* low-density amorphous InGaZnO4 (5.53 g/cm³), O atom (bonded to 2 Ga and 1 Zn; 3.27 Å from the defect) at an O vacancy (charge +2; the missing O was bonded to 1 In and 2 Ga; nearest metals In at 2.1 Å, Ga at 2.6 Å, Ga at 2.6 Å, In at 3.3 Å and Zn at 3.4 Å): r2SCAN (remark: such values missed their lab check; a learned potential made the glass) oxygen-17 quadrupolar coupling C_Q 6.06 MHz, EFG asymmetry parameter η 0.14